HSE06 on r²SCAN geometries run on amorphous InGaZnO4, O atom (bonded to 3 In and 1 Zn; 3.90 Å from the defect) at an O vacancy holding two H (charge 0; as two H on metals; the missing O was bonded to 1 Ga and 2 Zn; nearest metals Zn at 1.5 Å, Zn at 2.7 Å, Zn at 2.8 Å, Zn at 3.5 Å and Ga at 3.5 Å) (remark: such values missed their lab check; a learned potential made the glass; the structure isn't a minimum in HSE06; includes a lasting rearrangement of the glass) finished: electric quadrupole coupling constant C_Q of the O-17 nucleus = 2.27 MHz
LAK on r²SCAN geometries run on amorphous indium gallium zinc oxide with an atomic ratio of In:Ga:Zn = 4:1:1, O atom (bonded to 3 In and 1 Zn; 3.77 Å from the defect) at interstitial H (charge -1; as a hydroxyl; nearest metals In at 2.3 Å, Zn at 2.4 Å, In at 2.5 Å, Zn at 2.5 Å and In at 2.7 Å) (remark: such values missed their lab check; a learned potential made the glass; it may ionize in a larger cell; metals trap two of the electrons, and in HSE06 such forms are almost never as stable as charge +1) finished: electric quadrupole coupling constant C_Q of the O-17 nucleus = 1.40 MHz
HSE06 on r²SCAN geometries run on amorphous indium gallium zinc oxide with an atomic ratio of In:Ga:Zn = 1:1:2, O atom (bonded to 4 Zn; 3.06 Å from the defect) at interstitial H (charge -1; as H on metal; nearest metals Ga at 1.6 Å, Zn at 2.1 Å, Zn at 3.0 Å, In at 3.2 Å and Zn at 3.3 Å) (remark: such values missed their lab check; a learned potential made the glass; usually not the lowest form at this charge; includes a lasting rearrangement of the glass; the sign means little, as η is near 1) finished: electric quadrupole coupling constant C_Q of the O-17 nucleus = 1.16 MHz
LAK on r²SCAN geometries run on amorphous indium gallium zinc oxide with an atomic ratio of In:Ga:Zn = 1:3:2, O atom (bonded to 2 In and 1 Ga; 3.73 Å from the defect) at interstitial H (charge +1; as a hydroxyl; nearest metals Ga at 2.4 Å, Zn at 2.6 Å, In at 2.6 Å, Ga at 2.7 Å and Zn at 2.9 Å) (remark: such values missed their lab check; a learned potential made the glass) finished: electric quadrupole coupling constant C_Q of the O-17 nucleus = 3.99 MHz
r²SCAN run on amorphous indium gallium zinc oxide with an atomic ratio of In:Ga:Zn = 2:2:1, O atom (bonded to 1 In, 1 Ga and 1 Zn at 1.86 to 2.14 Å), quenched sample no. 2, free of defects (remark: such values missed their lab check; a learned potential made the glass) finished: electric quadrupole coupling constant C_Q of the O-17 nucleus = 4.63 MHz, ηQ = 0.89
r²SCAN with semicore states run on amorphous indium gallium zinc oxide with an atomic ratio of In:Ga:Zn = 1:2:1, O atom (bonded to 1 In, 1 Ga and 1 Zn at 1.80 to 2.06 Å), quenched sample no. 3, free of defects (remark: such values missed their lab check; a learned potential made the glass) finished: electric quadrupole coupling constant C_Q of the O-17 nucleus = 5.23 MHz
LAK on r²SCAN geometries run on amorphous indium gallium zinc oxide with an atomic ratio of In:Ga:Zn = 1:3:6, O atom (bonded to 3 Ga; 2.65 Å from the defect) at interstitial H (charge -1; as H on metal; nearest metals Ga at 1.6 Å, Zn at 2.1 Å, In at 2.7 Å, Zn at 3.2 Å and Ga at 3.3 Å) (remark: such values missed their lab check; a learned potential made the glass; usually not the lowest form at this charge; includes a lasting rearrangement of the glass) finished: electric quadrupole coupling constant C_Q of the O-17 nucleus = 4.76 MHz
HSE06 on r²SCAN geometries run on amorphous In2O3, O atom (neighbours In at 2.04 Å (which has 5 O), In at 2.12 Å (6 O), In at 2.13 Å (5 O); 2.6 Å from the defect) at an O vacancy (charge +2; the missing O was bonded to 4 In; nearest metals In at 2.3 Å, In at 2.5 Å, In at 2.5 Å, In at 2.6 Å and In at 3.1 Å) (remark: such values missed their lab check; a learned potential made the glass) finished: electric quadrupole coupling constant C_Q of the O-17 nucleus = 3.89 MHz, ηQ = 0.37
r²SCAN with semicore states run on amorphous In-Ga oxide (In:Ga = 2:1), O atom (bonded to 4 In at 2.07 to 2.27 Å), defect-free, quenched sample 1 (remark: such values missed their lab check; a learned potential made the glass) finished: electric quadrupole coupling constant C_Q of the O-17 nucleus = -1.29 MHz
LAK on r²SCAN geometries run on amorphous indium gallium zinc oxide with an atomic ratio of In:Ga:Zn = 2:1:2, O atom (bonded to 3 In and 1 Ga; 3.25 Å from the defect) at an O vacancy holding two H (charge +2; as one H on metal and a hydroxyl; the missing O was bonded to 1 In, 1 Ga and 2 Zn; nearest metals Zn at 1.8 Å, Zn at 2.0 Å, Ga at 2.2 Å, In at 2.9 Å and Zn at 3.3 Å) (remark: such values missed their lab check; a learned potential made the glass) finished: electric quadrupole coupling constant C_Q of the O-17 nucleus = 2.79 MHz
r²SCAN run on amorphous indium gallium zinc oxide with an atomic ratio of In:Ga:Zn = 1:1:4, O atom (bonded to 3 Zn; 3.48 Å from the defect) at an O vacancy (charge 0; the missing O was bonded to 4 Zn; nearest metals Zn at 1.7 Å, Zn at 1.9 Å, Zn at 1.9 Å, Zn at 3.0 Å and In at 3.4 Å) (remark: such values missed their lab check; a learned potential made the glass) finished: electric quadrupole coupling constant C_Q of the O-17 nucleus = 2.49 MHz, ηQ = 0.82
r²SCAN run on amorphous indium gallium zinc oxide with an atomic ratio of In:Ga:Zn = 2:1:1, O atom (bonded to 2 In and 1 Zn; 3.74 Å from the defect) at interstitial H (charge +1; as a hydroxyl; nearest metals Zn at 2.3 Å, In at 2.6 Å, In at 2.7 Å, In at 2.9 Å and In at 2.9 Å) (remark: such values missed their lab check; a learned potential made the glass) finished: electric quadrupole coupling constant C_Q of the O-17 nucleus = 4.32 MHz, ηQ = 0.43
r²SCAN run on amorphous In-Ga oxide (In:Ga = 1:5), O atom (bonded to 3 Ga; 3.85 Å from the defect) (the lower in coupling of 2 such) at interstitial H (charge +1; as a hydroxyl; nearest metals Ga at 2.4 Å, Ga at 2.6 Å, In at 2.7 Å, Ga at 2.9 Å and Ga at 3.6 Å) (remark: such values missed their lab check; a learned potential made the glass) finished: electric quadrupole coupling constant C_Q of the O-17 nucleus = 4.67 MHz, ηQ = 0.12
LAK on r²SCAN geometries run on amorphous indium gallium zinc oxide with an atomic ratio of In:Ga:Zn = 5:1:3, O atom (bonded to 1 In, 1 Ga and 2 Zn; 2.81 Å from the defect) at interstitial H (charge -1; as H on metal; nearest metals Zn at 1.7 Å, In at 1.8 Å, Zn at 2.6 Å, Zn at 3.1 Å and Ga at 3.2 Å) (remark: such values missed their lab check; a learned potential made the glass; usually not the lowest form at this charge) finished: electric quadrupole coupling constant C_Q of the O-17 nucleus = -2.51 MHz
LAK on r²SCAN geometries run on amorphous indium gallium zinc oxide with an atomic ratio of In:Ga:Zn = 4:2:3, O atom (bonded to 2 In, 1 Ga and 1 Zn; 3.15 Å from the defect) at interstitial H (charge -1; as a hydroxyl; nearest metals In at 2.6 Å, In at 2.7 Å, In at 3.0 Å, Zn at 3.0 Å and In at 3.2 Å) (remark: such values missed their lab check; a learned potential made the glass; metals trap two of the electrons, and in HSE06 such forms are almost never as stable as charge +1) finished: electric quadrupole coupling constant C_Q of the O-17 nucleus = -2.39 MHz
LAK on r²SCAN geometries run on a-Ga-Zn-O (cation ratio Ga:Zn = 5:1), O atom (bonded to 3 Ga at 1.84 to 2.05 Å), quenched sample no. 1, free of defects (remark: such values missed their lab check; a learned potential made the glass) finished: electric quadrupole coupling constant C_Q of the O-17 nucleus = 6.31 MHz